With DFT (PBEsol), we obtain for I on the Se site in chalcopyrite silver selenogallate (1/16 substitution) a substitution energy of 1.07 eV.
Calculations on Ca on the La site in rhombohedral lanthanum aluminium oxide (1/8 substitution) with r2SCAN+D3(BJ) yield a substitution energy of 3.83 eV.
Calculations on Hg on the Cu site in stannite-type copper cadmium tin sulphide (1/8 substitution) with AM05 (remark: doubtful: it includes the strain energy of another functional's geometry) yield a substitution energy of 1.06 eV.
With DFT (PBEsol), we obtain for Br on the Se site in rock-salt lead monoselenide (Fm-3m) (1/16 substitution) a substitution energy of -0.11 eV.
Calculations on As substituting for Ge in LaAuGe (P-6m2) (1 in 12) with r2SCAN+SOC (remark: doubtful: it includes the strain energy of another functional's geometry) yield a substitution energy of -0.77 eV.
Calculations on Ru on the Nb site in NbCo2 (Fd-3m) (1/8 substitution) with PET-OMat-S (machine-learned potential) yield a substitution energy of 0.17 eV.
Calculations on Si substituting for Ga (site 3 of 3) in Y2PdCu3Ga4 (C222) (1 in 12) with r2SCAN+D3(BJ)-ATM+SOC (remark: doubtful: it includes the strain energy of another functional's geometry) yield a substitution energy of -0.52 eV.
Calculations on Ga on the Hg site in Ag2HgSnSSe3 (Cm) (1/4 substitution) with DFT (LDA) (remark: doubtful: it includes the strain energy of another functional's geometry) yield a substitution energy of -0.56 eV.
With r2SCAN+D3(BJ)-ATM, we obtain for Mg on the Al site (site 3 of 3) in InAl3PAs3 (Pmm2) (1/12 substitution) a substitution energy of 0.91 eV.
With DFT (LDA), we obtain for As substituting for Sb (8-fold site) in CuZr2Sb3 (P-4m2) (1 in 12) a substitution energy of -0.21 eV.
With WC, we obtain for Ga on the Ni site (next to 4 Fe and 8 Ni) in Fe4Pt4Ni5 (P-1) (1/10 substitution) (remark: doubtful: it includes the strain energy of another functional's geometry) a substitution energy of -0.37 eV.
Calculations on Ag on the Sn site (site 1 of 2) in MgPbSnS3 (P3m1) (1/8 substitution) with DFT (PBEsol) yield a substitution energy of 0.69 eV.
Calculations on In substituting for Zn (6-fold site) in Zn2VO4 (Imma) (1 in 8) with DFT (PBEsol) yield a substitution energy of 0.23 eV.
With DFT (PBEsol), we obtain for C on the N site in BaCo2N2 (I4/mcm) (1/12 substitution) a substitution energy of 1.39 eV.
Calculations on Cd on the Zn site in La2FeZnC (P4/mmm) (1/6 substitution) with SevenNet-0 (machine-learned potential) yield a substitution energy of -0.05 eV.
Calculations on Pb substituting for Sn (next to 4 Sn and 2 Te) in Sn3Te (P4/mmm) (1 in 24) with optPBE-vdW (remark: doubtful: it includes the strain energy of another functional's geometry) yield a substitution energy of 0.03 eV.
With hybrid DFT (HSE06), we obtain for Cd on the Zn site in ecandrewsite (zinc metatitanate) (1/8 substitution) a substitution energy of 0.95 eV.
With rev-vdW-DF2, we obtain for Ta substituting for Zr in Hf3ZrBi2P2 (P3m1) (1 in 4) (remark: doubtful: it includes the strain energy of another functional's geometry) a substitution energy of 1.73 eV.
Calculations on Mn on the Co site in HfCo2Al5 (I4/mmm) (1/8 substitution) with hybrid DFT (HSE06) (remark: doubtful: the cell isn't fully relaxed) yield a substitution energy of 0.22 eV.
With TM, we obtain for Ge on the Sb site in BaSrAgSb (F-43m) (1/8 substitution) (remark: doubtful) a substitution energy of 1.16 eV.
With OFR2, we obtain for La on the Y site in Mg3Y3PdGa2 (P31m) (1/9 substitution) (remark: doubtful: it includes the strain energy of another functional's geometry) a substitution energy of 0.26 eV.
Calculations on Si on the C site (next to 3 Hf and 3 Zr) in Hf3ZrC2N2 (R3m) (1/8 substitution) with DFT (PBEsol) yield a substitution energy of 3.78 eV.
With WC, we obtain for Pb on the Al site (6-fold site) in MgGaAlO4 (Cm) (1/8 substitution) (remark: doubtful: it includes the strain energy of another functional's geometry) a substitution energy of 7.23 eV.
With DFT (PBEsol), we obtain for Rb substituting for K in KNbO3 (Amm2) (1 in 6) a substitution energy of 0.36 eV.
Calculations on Bi on the Ti site in a sheet of HfTi2Te6 (1/8 substitution) with hybrid DFT (HSE06) yield a substitution energy of 2.40 eV.
Calculations on Mn on the Mo site in D019 MoCo3 (P6_3/mmc) (1/6 substitution) with DFT (r2SCAN) yield a substitution energy of 0.21 eV.
Calculations on As substituting for P (site 2 of 6) in GaB2P3 (Cm) (1 in 12) with SOGGA (remark: doubtful: it includes the strain energy of another functional's geometry) yield a substitution energy of 0.59 eV.
Calculations on Ga substituting for Al in NbAuAl (P-6m2) (1 in 12) with PET-OMAD-S (machine-learned potential) yield a substitution energy of 0.12 eV.
With r2SCAN+D3(BJ)-ATM, we obtain for Te substituting for Br in a sheet of NbS2Br2 (1 in 12) (remark: doubtful: it includes the strain energy of another functional's geometry) a substitution energy of 2.11 eV.
With hybrid DFT (HSE06), we obtain for Ag substituting for Rh in IrRh2Co4 (C2/m) (1 in 10) (remark: doubtful: it includes the strain energy of another functional's geometry) a substitution energy of 0.87 eV.
Calculations on Zr on the Nb site in B-diniobium pentoxide (1/8 substitution) with DFT (PBEsol) yield a substitution energy of 0.54 eV.
Calculations on Ba on the Sr site (10-fold site) in Sr4OCl6 (strontium oxide chloride) (P6_3mc) (1/16 substitution) with DFT (r2SCAN) yield a substitution energy of -0.09 eV.